Computed values

| Compound | Space group | System | Theory | Result |
|---|---|---|---|---|
| manganese tin silicide Mn5Sn2Si | No. 65 | - | PET-OMat-S (machine-learned potential) | Voigt–Reuss–Hill shear modulus 50.31 GPa; Hill-averaged Young's modulus 136.0 GPa; highest phonon frequency at q = 0 for the cell used in the calculation 329.8 cm⁻¹; Hill-averaged Poisson ratio 0.352; longitudinal wave velocity of the polycrystalline aggregate 5.116 km s⁻¹; transverse wave speed c_T in a polycrystalline solid 2.446 km s⁻¹ |
| La3Zn2Ga4 intermetallic | No. 12 | - | SevenNet-0 (machine-learned potential) | Voigt–Reuss–Hill shear modulus 12.94 GPa; Hill-averaged Young's modulus 36.04 GPa; Hill-averaged Poisson ratio 0.393; longitudinal wave velocity of the polycrystalline aggregate 3.403 km s⁻¹; transverse wave speed c_T in a polycrystalline solid 1.428 km s⁻¹; Debye temperature from elastic constants 166.6 K |
| NbPd9Au2 intermetallic | No. 139 | - | MACE-MPA-0 (machine-learned potential) | Voigt–Reuss–Hill shear modulus 58.73 GPa; Hill-averaged Young's modulus 157.1 GPa; elastic constant C11 252.3 GPa; elastic constant C12 89.26 GPa; elastic constant C13 140.8 GPa; elastic constant C33 205.5 GPa |
| Ti4MnPd3 intermetallic | No. 123 | - | MACE-MPA-0 (machine-learned potential) | Voigt–Reuss–Hill shear modulus 45.65 GPa; Hill-averaged Young's modulus 124.5 GPa; elastic constant C11 203.2 GPa; elastic constant C12 105.8 GPa; elastic constant C13 135.5 GPa; elastic constant C33 215.5 GPa |
| tantalum carbide Ta4C5 | No. 87 | - | SevenNet-l3i5 (machine-learned potential) | Voigt–Reuss–Hill shear modulus 153.8 GPa; Hill-averaged Young's modulus 386.7 GPa; elastic constant C11 486.1 GPa; elastic constant C12 131.1 GPa; elastic constant C13 145.5 GPa; elastic constant C33 586.3 GPa |
| Zn2Si2P3Sb | C2 | on the lattice of Zn2Si2As3Sb | SevenNet-0 (machine-learned potential) | Voigt–Reuss–Hill shear modulus 23.52 GPa; Hill-averaged Young's modulus 59.67 GPa; Hill-averaged Poisson ratio 0.269; longitudinal wave velocity of the polycrystalline aggregate 4.591 km s⁻¹; transverse wave speed c_T in a polycrystalline solid 2.582 km s⁻¹; Debye temperature from elastic constants 298.1 K |
| iron cobalt boride FeCo3B4 | No. 25 | - | MACE-MPA-0 (machine-learned potential) | Voigt–Reuss–Hill shear modulus 129.8 GPa; Hill-averaged Young's modulus 331.1 GPa; Hill-averaged Poisson ratio 0.276; longitudinal wave velocity of the polycrystalline aggregate 7.572 km s⁻¹; transverse wave speed c_T in a polycrystalline solid 4.215 km s⁻¹; Debye temperature from elastic constants 703.5 K |
| CoAu2Ni2 intermetallic | No. 107 | - | PET-OMat-S (machine-learned potential) | Voigt–Reuss–Hill shear modulus 52.09 GPa; Hill-averaged Young's modulus 141.3 GPa; elastic constant C11 232.3 GPa; elastic constant C12 124.7 GPa; elastic constant C13 146.6 GPa; elastic constant C33 185.8 GPa |
| potassium silver bromide K2Ag3Br5 | No. 12 | - | SevenNet-l3i5+D3(BJ) (machine-learned potential) | Voigt–Reuss–Hill shear modulus 6.38 GPa; Hill-averaged Young's modulus 17.64 GPa; Hill-averaged Poisson ratio 0.383; longitudinal wave velocity of the polycrystalline aggregate 2.678 km s⁻¹; transverse wave speed c_T in a polycrystalline solid 1.167 km s⁻¹; Debye temperature from elastic constants 128.6 K |
| indium hafnium nitride In2Hf3N4 | No. 164 | - | PET-OMat-S (machine-learned potential) | Voigt–Reuss–Hill shear modulus 61.58 GPa; Hill-averaged Young's modulus 160.4 GPa; elastic constant C11 283.8 GPa; elastic constant C12 83.40 GPa; elastic constant C13 56.91 GPa; elastic constant C33 258.8 GPa |
| Sc2Ru4GaIn intermetallic | No. 123 | - | PET-MAD-S 1.6 (machine-learned potential) | Voigt–Reuss–Hill shear modulus 64.90 GPa; Hill-averaged Young's modulus 171.8 GPa; elastic constant C11 250.8 GPa; elastic constant C12 106.3 GPa; elastic constant C13 124.4 GPa; elastic constant C33 245.4 GPa |
| TiPd2In intermetallic | No. 123 | - | MACE-MPA-0 (machine-learned potential) | Voigt–Reuss–Hill shear modulus 32.22 GPa; Hill-averaged Young's modulus 87.72 GPa; elastic constant C11 131.5 GPa; elastic constant C12 104.5 GPa; elastic constant C13 86.53 GPa; elastic constant C33 132.1 GPa |